Calculated properties

* polar orthorhombic (Pca21) HfO2 with Sc on 12.5% of the cation sites and compensating vacancies on 3.12% of the O sites, (111) film at +2% biaxial strain, one quasi-random Hf28Sc4O62 cell, uniform polarization reversal through the tetragonal structure: DFT-r2SCAN (remark: the same calculation in r2SCAN+rVV10 missed its lab check; the tetragonal structure is distorted; real films switch at far lower fields) theoretical intrinsic coercivity from the steepest slope of the polarization-reversal path, forward 13.7 MV/cm, intrinsic switching field from the maximum slope of the energy path, backward 21.8 MV/cm
* polar orthorhombic (Pca21) HfO2 with Gd on 6.25% of the cation sites and compensating vacancies on 1.56% of the O sites, (111) film at +1% biaxial strain, one quasi-random Hf30Gd2O63 cell, uniform polarization reversal through the tetragonal structure: r2SCAN+rVV10 (remark: this method missed its lab check; real films switch at far lower fields) theoretical intrinsic coercivity from the steepest slope of the polarization-reversal path, forward 13.1 MV/cm, intrinsic switching field from the maximum slope of the energy path, backward 12.2 MV/cm
* polar orthorhombic (Pca21) HfO2 with Ce on 12.5% of the cation sites, (111) epitaxial film, biaxial strain of -2%, alloy modelled by one Hf28Ce4O64 SQS, spatially uniform switching where the spacer layers turn polar and the polar layers turn into spacers: DFT (LDA) (remark: the same calculation in r2SCAN+rVV10 missed its lab check; real films switch at far lower fields) theoretical intrinsic coercivity from the steepest slope of the polarization-reversal path, forward 9.8 MV/cm, intrinsic switching field from the maximum slope of the energy path, backward 7.5 MV/cm
* scandium-doped Hf0.5Zr0.5O2 in the polar Pca2_1 phase, Sc on 12.5% of cation sites with compensating V_O on 3.12% of O sites, (111)-oriented film at -2% epitaxial strain, biaxial, one Hf14Zr14Sc4O62 special quasirandom structure, uniform switching through the t-phase: r2SCAN+rVV10 (remark: this method missed its lab check; the polar phase is strongly distorted; real films switch at far lower fields) theoretical intrinsic coercivity from the steepest slope of the polarization-reversal path, forward 5.0 MV/cm, intrinsic switching field from the maximum slope of the energy path, backward 3.7 MV/cm
* polar orthorhombic (Pca21) ZrO2, (101)-oriented film under -1% epitaxial (biaxial) strain, coherent switching in which polar and spacer layers interchange: r2SCAN+rVV10 (remark: this method missed its lab check; another path to the same state is lower; real films switch at far lower fields) theoretical intrinsic coercivity from the steepest slope of the polarization-reversal path, forward 10.7 MV/cm, intrinsic switching field from the maximum slope of the energy path, backward 10.8 MV/cm
* polar orthorhombic (Pca21) Hf0.5Zr0.5O2 with Sr on 3.12% of the cation sites and W on 3.12% of the cation sites, stress-free, one quasi-random Hf15Zr15SrWO64 cell, uniform polarization reversal through the tetragonal structure: DFT-r2SCAN (remark: the same calculation in r2SCAN+rVV10 missed its lab check; probably an upper bound; real films switch at far lower fields) theoretical intrinsic coercivity from the steepest slope of the polarization-reversal path, forward 9.8 MV/cm, intrinsic switching field from the maximum slope of the energy path, backward 8.8 MV/cm
* polar orthorhombic (Pca21) ZrO2 with N on 3.12% of the anion sites and compensating vacancies on 1.56% of the O sites, (001) film at +2% biaxial strain, Zr32O61N2 cell, uniform polarization reversal with oxygen crossing the cation planes, through Pbcm: DFT-r2SCAN (remark: the same calculation in r2SCAN+rVV10 missed its lab check; real films switch at far lower fields) theoretical intrinsic coercivity from the steepest slope of the polarization-reversal path, forward 16.6 MV/cm, intrinsic switching field from the maximum slope of the energy path, backward 15.3 MV/cm
* polar orthorhombic (Pca21) Hf0.5Zr0.5O2 with Mg on 6.25% of the cation sites and compensating vacancies on 3.12% of the O sites, (111) film at +2% biaxial strain, one quasi-random Hf15Zr15Mg2O62 cell, uniform polarization reversal with the polar and spacer layers swapping roles: DFT (LDA) (remark: the same calculation in r2SCAN+rVV10 missed its lab check; real films switch at far lower fields) theoretical intrinsic coercivity from the steepest slope of the polarization-reversal path, forward 6.0 MV/cm, intrinsic switching field from the maximum slope of the energy path, backward 2.9 MV/cm
* Pca2₁ Hf0.5Zr0.5O2 with Ba on 6.25% and W on 6.25% of the cation sites, zero stress, single Hf14Zr14Ba2W2O64 SQS, homogeneous polarization switching via Pbcm, O ions crossing the cation planes: r2SCAN+rVV10 (remark: this method missed its lab check; real films switch at far lower fields) theoretical intrinsic coercivity from the steepest slope of the polarization-reversal path, forward 14.9 MV/cm, intrinsic switching field from the maximum slope of the energy path, backward 11.7 MV/cm
* wurtzite-type AlN with magnesium substituted on 8.33% and zirconium on 8.33% of the cation sites, biaxially strained (+3%) (0001) film, single Al40Mg4Zr4N48 SQS, coherent polarization reversal through the layered hexagonal phase: DFT-PBEsol (remark: the same calculation in r2SCAN+rVV10 missed its lab check; real films switch at far lower fields) theoretical intrinsic coercivity from the steepest slope of the polarization-reversal path, forward 13.0 MV/cm, intrinsic switching field from the maximum slope of the energy path, backward 13.0 MV/cm
* wurtzite AlN with Zn on 8.33% of the cation sites and Hf on 8.33% of the cation sites, (0001) film at 0% biaxial strain, one quasi-random Al40Zn4Hf4N48 cell, uniform polarization reversal through the layered hexagonal structure: DFT-r2SCAN (remark: the same calculation in r2SCAN+rVV10 missed its lab check; real films switch at far lower fields) theoretical intrinsic coercivity from the steepest slope of the polarization-reversal path, forward 31.1 MV/cm, intrinsic switching field from the maximum slope of the energy path, backward 31.1 MV/cm
* erbium-doped ZrO2 in the polar Pca2_1 phase, Er on 6.25% of cation sites with compensating V_O on 1.56% of O sites, (001) epitaxial film, biaxial strain of -2%, alloy modelled by one Zr30Er2O63 SQS, spatially uniform switching where the spacer layers turn polar and the polar layers turn into spacers: DFT-PBEsol (remark: the same calculation in r2SCAN+rVV10 missed its lab check; real films switch at far lower fields) theoretical intrinsic coercivity from the steepest slope of the polarization-reversal path, forward 7.9 MV/cm, intrinsic switching field from the maximum slope of the energy path, backward 6.0 MV/cm
* wurtzite GaN with Zn on 8.33% of the cation sites and Hf on 8.33% of the cation sites, (0001) film at +2% biaxial strain, one quasi-random Ga40Zn4Hf4N48 cell, uniform polarization reversal through the layered hexagonal structure: DFT-PBEsol (remark: the same calculation in r2SCAN+rVV10 missed its lab check; real films switch at far lower fields) theoretical intrinsic coercivity from the steepest slope of the polarization-reversal path, forward 28.4 MV/cm, intrinsic switching field from the maximum slope of the energy path, backward 28.4 MV/cm
* w-AlN with 6.25% Zr and 2.08% compensating vacancies on the cation sublattice, biaxially strained (+3%) (0001) film, single Al44Zr3N48 SQS, coherent polarization reversal through the layered hexagonal phase: DFT-r2SCAN (remark: the same calculation in r2SCAN+rVV10 missed its lab check; real films switch at far lower fields) theoretical intrinsic coercivity from the steepest slope of the polarization-reversal path, forward 17.9 MV/cm, intrinsic switching field from the maximum slope of the energy path, backward 18.0 MV/cm
* polar orthorhombic (Pca21) Hf0.5Zr0.5O2 with Sr on 3.12% of the cation sites and compensating vacancies on 1.56% of the O sites, (001) film at -2% biaxial strain, one quasi-random Zr16Hf15SrO63 cell, uniform polarization reversal with oxygen crossing the cation planes, through Pbcm: DFT-PBEsol (remark: the same calculation in r2SCAN+rVV10 missed its lab check; real films switch at far lower fields) theoretical intrinsic coercivity from the steepest slope of the polarization-reversal path, forward 19.2 MV/cm, intrinsic switching field from the maximum slope of the energy path, backward 20.5 MV/cm
* wurtzite-type GaN with beryllium substituted on 8.33% and titanium on 8.33% of the cation sites, stress-free, single Ga40Be4Ti4N48 special quasirandom structure, collective polarization reversal through the hexagonal-BN-like intermediate: r2SCAN+rVV10 (remark: this method missed its lab check; real films switch at far lower fields) theoretical intrinsic coercivity from the steepest slope of the polarization-reversal path, forward 31.0 MV/cm, intrinsic switching field from the maximum slope of the energy path, backward 29.9 MV/cm
* polar orthorhombic (Pca21) ZrO2 with Ce on 12.5% of the cation sites, Zr28Ce4O64 SQS (one configuration), (001) film strained biaxially by -2%, collective polarization reversal, anions crossing the cation planes, Pbcm-mediated: DFT-PBEsol (remark: the same calculation in r2SCAN+rVV10 missed its lab check; real films switch at far lower fields) theoretical intrinsic coercivity from the steepest slope of the polarization-reversal path, forward 14.7 MV/cm, intrinsic switching field from the maximum slope of the energy path, backward 13.9 MV/cm
* wurtzite-type AlN with zinc substituted on 8.33% and titanium on 8.33% of the cation sites, biaxially strained (+1%) (0001) film, single Al40Zn4Ti4N48 SQS, coherent polarization reversal through the layered hexagonal phase: r2SCAN+rVV10 (remark: this method missed its lab check; real films switch at far lower fields) theoretical intrinsic coercivity from the steepest slope of the polarization-reversal path, forward 27.4 MV/cm, intrinsic switching field from the maximum slope of the energy path, backward 26.7 MV/cm
* wurtzite-type AlN with zinc substituted on 16.7% and zirconium on 16.7% of the cation sites, biaxially strained (0%) (0001) film, single Al32Zn8Zr8N48 SQS, coherent polarization reversal through the layered hexagonal phase: DFT-r2SCAN (remark: the same calculation in r2SCAN+rVV10 missed its lab check; real films switch at far lower fields) theoretical intrinsic coercivity from the steepest slope of the polarization-reversal path, forward 27.7 MV/cm, intrinsic switching field from the maximum slope of the energy path, backward 27.5 MV/cm
* polar orthorhombic (Pca21) Hf0.5Zr0.5O2, Hf16Zr16O64 SQS (one configuration), (011) film strained biaxially by 0%, collective polarization reversal, anions crossing the cation planes, Pbcm-mediated: DFT-PBEsol (remark: the same calculation in r2SCAN+rVV10 missed its lab check; real films switch at far lower fields) theoretical intrinsic coercivity from the steepest slope of the polarization-reversal path, forward 16.3 MV/cm, intrinsic switching field from the maximum slope of the energy path, backward 16.4 MV/cm
* Al–Sc co-doped polar o-phase Hf0.5Zr0.5O2 (Pca2_1) with Al on 3.12% and Sc on 3.12% of cation sites, compensated by vacancies on 1.56% of O sites, cell relaxed to zero stress, single Hf15Zr15AlScO63 SQS, all units switched together via the tetragonal structure: DFT-r2SCAN (remark: the same calculation in r2SCAN+rVV10 missed its lab check; real films switch at far lower fields) theoretical intrinsic coercivity from the steepest slope of the polarization-reversal path, forward 9.7 MV/cm, intrinsic switching field from the maximum slope of the energy path, backward 8.9 MV/cm
* lanthanum-doped HfO2 in the polar Pca2_1 phase, La on 6.25% of cation sites with compensating V_O on 1.56% of O sites, Hf30La2O63 SQS (one configuration), (001) film strained biaxially by -2%, collective polarization reversal, anions crossing the cation planes, Pbcm-mediated: r2SCAN+rVV10 (remark: this method missed its lab check; real films switch at far lower fields) theoretical intrinsic coercivity from the steepest slope of the polarization-reversal path, forward 18.8 MV/cm, intrinsic switching field from the maximum slope of the energy path, backward 17.3 MV/cm
* polar orthorhombic (Pca21) ZrO2 with La on 6.25% of the cation sites and H on 3.12% of the anion sites, stress-free, one quasi-random Zr30La2O62H2 cell, uniform polarization reversal through the tetragonal structure: DFT-r2SCAN (remark: the same calculation in r2SCAN+rVV10 missed its lab check; real films switch at far lower fields) theoretical intrinsic coercivity from the steepest slope of the polarization-reversal path, forward 9.5 MV/cm, intrinsic switching field from the maximum slope of the energy path, backward 5.0 MV/cm
* polar orthorhombic (Pca21) Hf0.5Zr0.5O2 with Ce on 6.25% of the cation sites, Hf15Zr15Ce2O64 SQS (one configuration), (001) film strained biaxially by +3%, collective polarization reversal, anions crossing the cation planes, Pbcm-mediated: DFT-PBEsol (remark: the same calculation in r2SCAN+rVV10 missed its lab check; real films switch at far lower fields) theoretical intrinsic coercivity from the steepest slope of the polarization-reversal path, forward 14.8 MV/cm, intrinsic switching field from the maximum slope of the energy path, backward 14.6 MV/cm